Simulation summary

PBEsol gives Ta3Re7 (P3m1) (at 4 GPa) a change in volume of -1.234 %.

rev-vdW-DF2 gives SnCdS2 (P4mm) (at 1.5 GPa) a change in volume of -6.283 %.

r2SCAN gives Sr2AlTaO6 (strontium aluminum tantalate) (P4/mmm) (6 GPa) a change in volume of -2.975 %.

PBEsol predicts that Ruddlesden-Popper MoSr2O4 (6 GPa) has a change in volume of -3.593 %.

r2SCAN gives CdPbSeTe (R3m) (3 GPa) a change in volume of -4.870 %.

PBE gives Al2PSb (R3m) (1 GPa) a change in volume of -1.561 %.

r2SCAN gives SnHf2Sr3O9 (P4/mmm) (7.5 GPa) a change in volume of -3.846 %.

PBEsol predicts that TiHfPb2O6 (P4/mmm) (5 GPa) has a change in volume of -2.569 %.

PBE predicts that Zn4CuMgO6 (P3m1) (8 GPa) has a change in volume of -5.424 %.

PBEsol predicts that AlBN2 (P3m1) (4 GPa) has a change in volume of -1.537 %.

PBE+D3(BJ) predicts that Cu2AsCl (P-6m2) (8 GPa) has a change in volume of -12.42 %.

r2SCAN gives CdLiH2 (P4/mmm) (5 GPa) a change in volume of -9.010 %.

PBEsol predicts that Al2PAs (R3m) (1.5 GPa) has a change in volume of -1.805 %.

PBE gives InLiTl2Cl6 (P-3m1) (2 GPa) a change in volume of -12.57 %.

PBE+D3(BJ) predicts that tetragonal bismuth oxychloride (6 GPa) has a change in volume of -7.549 %.

PBE+D3(BJ) gives AlIn2Te2S2 (P3m1) (1.5 GPa) a change in volume of -2.869 %.

PBEsol predicts that CuCs2SbF6 (P4/mmm) (5 GPa) has a change in volume of -14.18 %.

PBE predicts that Ga2InP3 (R3) (1.5 GPa) has a change in volume of -2.062 %.

PBE gives SrGeO3 (R32) (at 5 GPa) a change in volume of -3.762 %.

PBEsol predicts that GeSb2Se4 (I-4m2) (4.5 GPa) has a change in volume of -6.494 %.

PBE predicts that corundum-type gallium oxide (1.5 GPa) has a change in volume of -0.739 %.

PBEsol predicts that matlockite (PbFCl) (P4/nmm) (2 GPa) has a change in volume of -3.104 %.

PBE gives Y2Al5BN8 (P3m1) (at 9 GPa) a change in volume of -5.025 %.

PBEsol gives Ni2SeO (P4/mmm) (2.5 GPa) a change in volume of -1.722 %.